{"compound": "N DB (two Si backbonds) + F near the Si4O5N2/Si(001) interface", "system": "3.7 Å into the amorphous Si4O5N2 from interface 2", "method": "HSE", "remark": "one site in one model; shallow levels aren't counted; a lower structure may be missing", "stable defect charge state q from VBM to CBM of Si [e]": 0.00}
{"compound": "reaction Ru(C2H5)Cp(CO)2* + O* → Ru(C2H4)Cp(CO)2* + OH* on Ru(10-15) precovered with 5.9 O per nm²", "system": "1.69 nm² cell", "method": "harmonic transition-state theory on optB88-vdW//rev-vdW-DF2", "remark": "the same calculation in rev-vdW-DF2 missed its lab check on clean surfaces' barriers; the layer rearranges into a higher form than its reference, and a lower one may exist; the search may have missed a lower arrangement of the layer; may be too fast, as any rise to the separated fragments isn't counted", "base-10 logarithm of the per-site forward rate constant in s⁻¹ at 200 °C and unit coverages": -6.3, "base-10 logarithm of the per-site forward rate constant in s⁻¹ at 300 °C and unit coverages": -2.9, "base-10 logarithm of the per-site forward rate constant in s⁻¹ at 400 °C and unit coverages": -0.5}
{"compound": "Hf(NMe2)4 adsorbed on hydroxylated bixbyite In2O3(111), with 3.4 bridging OH per nm²", "system": "coverage 0.56 per nm², reacted: HfC8H25N4 (with H from the surface, on In and O)", "method": "rev-vdW-DF2//r2SCAN+rVV10", "remark": "not checked against measurements; other products may be lower", "reactive chemisorption energy, gas-phase reference (negative = exothermic) [eV]": -2.18}
{"compound": "Mo(110) with adsorbed Si(CH3)3(N(CH3)2)", "method": "rev-vdW-DF2", "change in zero-point energy upon adsorption [eV]": -0.01, "total net Bader charge summed over the adsorbate atoms [e]": -0.10, "ΔΦ_ads at an area of 1.12 nm² per adsorbate [eV]": -1.31, "highest-frequency harmonic mode of the adsorbate [cm^-1]": 3025}
{"compound": "α-cristobalite SiO2(101) slab terminated by 4.9 single Si–OH groups per nm² of surface", "system": "etch step (*NH)2(*O)SiF + H2O(g) → (*NH)2SiF(OH) + *OH (H2O breaking the Si-O back bond; NH in place of two of the site's O neighbours), 1.63 nm² cell", "method": "r2SCAN+rVV10", "Si-O distance at the transition state (a bond that the reaction forms) [Å]": 1.77, "O-H distance at the transition state (a bond that the reaction forms) [Å]": 1.30, "oxygen–hydrogen separation in the transition state for the bond that breaks [Å]": 1.13, "silicon–oxygen separation in the transition state for the bond that breaks [Å]": 2.07, "TS imag. freq. (lower limit) [cm^-1]": 776}
{"compound": "CsCl-type RuSi(110) exposed to 15.6 oxygen atoms per nm², deposited randomly, post-deposition annealed", "system": "mean of 2 samples, 96 Å² surface cell", "method": "PBEsol + Boltzmann transport", "remark": "the same calculation in r2SCAN missed its lab check on pure metals; a wider cell would probably scatter more", "diffusivity of surface scattering, 1 - p (0 if perfectly specular)": 0.651, "resistivity increase due to surface scattering times film thickness, per surface, for thick films, averaged over the direction of current flow [μΩ cm nm]": 20.20, "(ρ − ρ_bulk)·d per surface of a thick film, current parallel to [001] [μΩ cm nm]": 18.18, "(ρ − ρ_bulk)·d per surface of a thick film, current parallel to [1-10] [μΩ cm nm]": 22.21}
{"compound": "gaseous MoS2", "system": "name: molybdenum disulfide", "method": "ωB97M-V without VV10//ωB97X-D3(BJ)", "permanent dipole moment [D]": 3.92}
{"compound": "aqueous conversion of [Mn(NH2OH)(OH)(H2O)4]⁺ (octahedral, sextet, ligand bound by 1 amine N, protonated at O on N) to [Mn(NH2O)(H2O)4]⁺ (trigonal bipyramidal, sextet, ligand bound by 1 O on N)", "system": "balanced by liquid water; ligand, in any protonation state: hydroxylamine", "method": "r2SCAN-D4/SMD//B3LYP-D4 with no outer waters", "remark": "not checked against measurements", "ΔG⦵ at 25 °C [kJ mol⁻¹]": 23.1}
{"compound": "t-ZrO2", "system": "Ag in an interstitial position, with the pure elements as reservoirs", "method": "HSE", "remark": "a lower state may be missing; not checked against measurements", "ΔHf (EF = E_VBM + Eg/2) [eV]": 4.77, "favoured charge state with the Fermi energy at the middle of the band gap [e]": 1, "formation energy in the +4 charge state with the Fermi level at the valence band maximum [eV]": -1.74, "formation energy in the +3 charge state with the Fermi level at the valence band maximum [eV]": -0.93, "formation energy in the +1 charge state with the Fermi level at the valence band maximum [eV]": 1.90, "formation energy in the -1 charge state with the Fermi level at the valence band maximum [eV]": 12.10}
{"compound": "aqueous equilibrium [Ce(NH3)(H2O)8]⁴⁺ ⇌ [Ce(NH3)(OH)(H2O)7]³⁺ + H⁺", "method": "ωB97M-V/SMD//B3LYP-D4 with no outer waters and a literature proton hydration energy", "remark": "this method missed its lab check; the method's mean absolute error on like measurements is 4.1 log units", "dissociation constant (pKa, 25 °C)": -9.1, "ΔrG° at 25 °C [kJ mol⁻¹]": -52.2}
{"compound": "gaseous ScF3", "system": "name: scandium trifluoride", "method": "B2GP-PLYP-D3(BJ)//ωB97X-D3(BJ)", "remark": "this method's mean absolute error is over its lab check's limit", "adiabatic ionization energy [eV]": 13.22}
{"compound": "gas-phase dissociative ionization e⁻ + EtCOOH → CH3CH2CO + OH⁺ + 2 e⁻", "system": "parent molecule: propionic acid", "method": "r2SCAN-D4//ωB97X-D3(BJ)", "Eth (thermochemical, 0 K) [eV]": 17.52}
{"compound": "clean (100) surface of TiN", "system": "tricarbonyl(2,3-dimethylbutadiene)ruthenium adsorbed on a full inhibitor layer of butylphosphonic acid (bound by BuPO3H2 → PC4H10O3* + ½ H2; 5.6 per nm²), less one molecule per cell,, 1.78 nm² cell", "method": "optB88-vdW//r2SCAN+rVV10", "remark": "not checked against measurements; its electronic state is in doubt", "energy of molecular adsorption, with negative values meaning bound [eV]": -0.75}
{"compound": "gas-phase reaction Si(NCO)4 + NH3 → Si(NCO)3(NH2) + HNCO", "method": "r2SCAN-D4//PBE0-D3(BJ)", "remark": "not checked against measurements; the barrier from the reactants' complex may be much higher", "Δ‡H (one step, 298 K, from separated reactants) [kJ mol⁻¹]": 95.1}
{"compound": "4H-SiC", "space_group": "P6_3mc", "system": "Rh in an interstitial position, in its lowest form at each charge", "method": "DD-r2SCAN", "remark": "not checked against measurements", "(-1/0) acceptor level above the valence band [eV]": 1.83, "pressure dependence of the (0/-1) level above EV, d(ET − EV)/dP [meV/GPa]": -6, "pressure coefficient of the depth of the (0/-1) charge transition level below the conduction band edge [meV/GPa]": 9}
{"compound": "wurtzite AlN", "system": "substitutional Ga on the Al site complexed with H in an interstitial position, charge -1, atom: Al with 1 H at 1.75 Å and 4 N at 1.91 to 1.98 Å, 1.7 Å from the defect", "method": "PBEsol ΔSCF on r2SCAN geometries", "remark": "such values missed their lab check, which had only other elements", "change in aluminum 2p binding energy from its perfect-crystal value [eV]": -0.72}
{"compound": "isolated Ga⁰–Rh⁰ atom pair", "system": "lowest electronic state found, head-on collision, by centre-of-mass energy", "method": "scalar-relativistic Hartree-Fock", "remark": "not checked against measurements", "minimum interatomic separation R_min in a collision at 3000 eV [Å]": 0.447}
{"compound": "a 4-atom Sn cluster on bare α-Al2O3(0001)", "system": "lowest heaped or upright form", "method": "r2SCAN+rVV10", "minimum Sn-Sn interatomic distance in the cluster [Å]": 2.76, "min. distance to a surface oxygen atom [Å]": 2.23, "net Bader charge of the cluster [e]": 0.09, "Hirshfeld net spin population N↑ − N↓ of the cluster [μB]": 0.0, "cluster adhesion energy referenced to the unrelaxed gas-phase cluster in its supported shape (positive means bound) [eV]": 3.20}
{"compound": "isolated B⁰–Zr⁰ atom pair", "system": "lowest electronic state found", "method": "scalar-relativistic r2SCAN", "energy of the highest occupied orbital at an internuclear distance of 0.125 Å [eV]": -4.35, "energy of the highest occupied orbital at an internuclear distance of 0.15 Å [eV]": -4.37, "energy of the highest occupied orbital at an internuclear distance of 0.2 Å [eV]": -4.44, "energy of the highest occupied orbital at an internuclear distance of 0.25 Å [eV]": -4.42, "energy of the highest occupied orbital at an internuclear distance of 0.3 Å [eV]": -3.76, "energy of the highest occupied orbital at an internuclear distance of 0.35 Å [eV]": -2.96}
{"compound": "5-layer-thick MoS2 nanosheet stacked in the order AbA, BaB, AbA, BaB, AbA", "system": "sites lettered from the bottom, anions in capitals", "method": "r2SCAN+rVV10", "remark": "not checked against measurements", "⟨φ⟩_5 − ⟨φ⟩_4 (layer averages of the electrostatic potential at the atoms, numbered from the lowest layer) [mV]": -7.5, "transferred electron density Δn from layer 4 (lower) to layer 5 (upper) [×10¹² cm⁻²]": 0.07}
{"compound": "a-Si3N4 with 4.3 NH2/nm² and 4.3 NH/nm²", "system": "reaction [CH3O3S]* + MoO2Cl2 → Cl* + [CH3O3S]MoO2Cl at a full inhibitor layer of methanesulfonic acid (bound by MeSO3H + NH2* → CH3SO3* + NH3; 3.4 per nm²), less one molecule per cell,, 1.16 nm² cell", "method": "rev-vdW-DF2//r2SCAN+rVV10", "remark": "not checked against measurements; its edge-sharing tetrahedra may be unusually reactive; one patch of a glass that a learned potential made; the slab has a lower form", "apparent activation energy relative to the separated reactants [eV]": 1.45, "activation energy from the adsorbed state [eV]": 2.34, "ΔEr for forming the adsorbed products from the non-interacting reactants [eV]": -0.12, "E(separated products) − E(separated reactants) [eV]": 0.85}
{"compound": "wurtzite AlN with In on 8.33% of the cation sites", "system": "(0001) film at -1% biaxial strain, one quasi-random Al44In4N48 cell", "method": "r2SCAN+rVV10", "remark": "not checked against measurements", "cell parameter a [Å]": 3.107, "unit-cell edge c [Å]": 5.065}
{"compound": "polar o-HfO2 with 75% of the cations replaced by Zr", "system": "stress-free, one quasi-random Zr24Hf8O64 cell, single domain, axis 1 the long one and 3 along the polarization as counted from fluorite", "method": "r2SCAN+rVV10", "remark": "not checked against measurements", "stiffness matrix element C11 [GPa]": 388, "stiffness matrix element C22 [GPa]": 397, "stiffness matrix element C33 [GPa]": 383, "stiffness matrix element C23 [GPa]": 129, "stiffness matrix element C13 [GPa]": 113, "stiffness matrix element C12 [GPa]": 151}
{"compound": "Ni3Sn", "space_group": "Pmmn", "system": "r2SCAN structure, axes a < c < b", "method": "GGA-PBEsol", "vF (Fermi-surface average) [×10⁵ m/s]": 4.14}
{"compound": "gaseous ZrFCl2", "system": "name: dichlorofluorozirconium", "method": "ωB97M-V without VV10//ωB97X-D3(BJ)", "remark": "not checked against measurements", "rotationally averaged electronic polarisability in the static limit [Å3]": 10.5}
{"compound": "gas-phase reaction TeMe(NMe2) → TeMe + NMe2", "method": "PBE0-D3(BJ)", "R(Te-N_LG) in the reactant, LG = leaving group [Å]": 2.018, "total WMBO to the leaving ligand": 0.91, "relaxed force constant of the breaking bond [N/m]": 246, "Σq_Bader over the atoms of the leaving ligand, reactant state [e]": -0.43, "electronic dissociation energy with fragments kept at their geometries in the reactant [kJ mol⁻¹]": 200}
{"compound": "AlPt", "space_group": "P2_13", "system": "N in an interstitial position", "method": "LAK + defect scattering theory", "remark": "not checked against measurements; only the initial slope, as a whole at.% may add far less; may not be converged with the cell's size", "dilute-limit defect resistivity per at.% [μΩ cm per at.%]": 148}
{"compound": "adsorbate-free Si(100) with buckled Si-Si dimers in a p(2×2) arrangement", "system": "N atom (bonded to O and Co, and to Si of the surface) of intact adsorbed Co(CO)3(NO), coverage 0.85 per nm²", "method": "r2SCAN on r2SCAN+rVV10 geometries", "remark": "less sure, as electrons probably drifted into a level that the hole pulls down", "Bader atomic charge q(N) in the core-hole final state, hole charge counted [e]": -0.87, "increase in the adsorbate's Bader electron population with the core hole (an overestimate of the charge transfer)": 0.46}
{"compound": "Al6 cluster adsorbed on clean ZrN(100)", "system": "unreacted with the surface", "method": "GGA-PBEsol", "remark": "the same calculation in r2SCAN+rVV10 missed its lab check", "energy of the heaped or upright form less the flat-lying form [eV]": 0.61}
{"compound": "amorphous HfO2 film surface with an areal OH density of 6.7/nm²", "system": "MoO2Cl2 adsorbed on a full inhibitor layer of trimethoxy(propyl)silane (bound by Si(nPr)(OMe)3 + H* → SiC5H13O2* + CH4O; 2.5 per nm²), 1.19 nm² cell", "method": "optB88-vdW//r2SCAN+rVV10", "remark": "not checked against measurements; one patch of a glass that a learned potential made", "energy of molecular adsorption, with negative values meaning bound [eV]": -0.52}
{"compound": "adsorbed layer of F atoms on Hf/N-terminated HfN(100)", "system": "1.03 nm² cell", "method": "rev-vdW-DF2", "remark": "the surface itself rearranges; the program warned about an electronic state", "electron work function at a surface coverage of 13.6 nm⁻² [eV]": 6.62, "average QTAIM (Bader) charge per adsorbate at 13.6 nm⁻² [e]": -0.68, "electron work function at a surface coverage of 15.6 nm⁻² [eV]": 6.49, "average QTAIM (Bader) charge per adsorbate at 15.6 nm⁻² [e]": -0.68}
{"compound": "aqueous deprotonation reaction [VO(H3SiO4)(OH)(H2O)3]⁺ → [VO(H3SiO4)(OH)2] + H⁺ + 2 H2O", "system": "ligand, in any protonation state: silicate", "method": "r2SCAN-D4/SMD//B3LYP-D4 with 12 explicit outer waters", "remark": "the same calculation in ωB97M-V/SMD missed its lab check; the method's mean absolute error on like measurements is 2.6 log units", "dissociation constant (pKa, 25 °C)": -7.7}